CoRuAcO$_{6}$ (space group P312, No. 149) by PET-OMat-S (machine-learned potential) => C$_{44}$ 43.03 GPa, Poisson's ratio ν$_{H}$ in the Hill approximation 0.355, polycrystalline longitudinal sound velocity 5.224 km/s, S-wave velocity of the polycrystalline material 2.477 km/s, Debye temperature (elastic) 349.4 K
USi$_{3}$ (uranium trisilicide) (space group Pm-3m, No. 221), +1% equibiaxial strain in (001) by OFR2 => density of states within about 0.2 eV of the Fermi energy 0.755 states/eV per atom, average Fermi velocity 4.232 10⁵ m/s, energy difference ΔE with respect to the unstrained lattice 2.372 meV atom⁻¹, mean biaxial stress (tension positive) 2.629 GPa
MgSrO$_{4}$ (space group C2, No. 5), +0.5% equibiaxial strain in (100) by DFT-PBEsol => mean atomic volume 12 Å^3/atom
Zn$_{2}$MoTi$_{2}$Zr (space group Cmmm, No. 65), +1.5% [001] uniaxial strain by MACE-MPA-0 (machine-learned potential) => mean atomic volume 17 Å^3/atom